Simulation summary

With OFR2, we obtain for Ti6Al2As (P-62m) a formation energy of -0.49 eV/atom. With vdW-DF2, we obtain for Mg2HgZnTe2S2 (Fmm2, orthorhombic) a formation energy of -0.84 eV/atom. Calculations on ZrCu2Ga (P4/mmm) with RPA@r²SCAN yield a formation energy of -0.18 eV/atom. With r2SCAN, we obtain for Hg2SnGeAs4 (I-42m, tetragonal) a formation energy of 0.01 eV/atom. With HSE06, we obtain for CaCd2Zn2S5 (R3m, rhombohedral) a formation energy of -1.05 eV/atom. With PET-MAD-S 1.6 (machine-learned potential), we obtain for HfAlC2 (P4/mmm, tetragonal) a formation energy of -0.27 eV/atom. Calculations on InCu3O2 (R-3m, rhombohedral) with r2SCAN yield a formation energy of -0.51 eV/atom. With HSE06, we obtain for CoAlSb (F-43m) a formation energy of -0.18 eV/atom. With mBEEF, we obtain for TaIrGe (P-6m2) a formation energy of -0.56 eV/atom. Calculations on strontium stannate (SrSnO3) (Cmcm, orthorhombic) with N12 yield a formation energy of -2.17 eV/atom. Calculations on Cd3Pt4Zn (I4/mmm, tetragonal) with optPBE-vdW yield a formation energy of -0.35 eV/atom. With PBEsol, we obtain for Ti4N2PSe (P-6m2, hexagonal) a formation energy of -1.56 eV/atom. Calculations on VW3 (P4/mmm) with r2SCAN yield a formation energy of -0.08 eV/atom. Calculations on Rb2TiBr4Cl2 (I4/mmm, tetragonal) with MS1 yield a formation energy of -1.76 eV/atom. With optPBE-vdW, we obtain for TiTa2Mo3 (P4/mmm, tetragonal) a formation energy of -0.13 eV/atom. Calculations on Ga2Al3As5 (Cm, monoclinic) with LDA yield a formation energy of -0.41 eV/atom.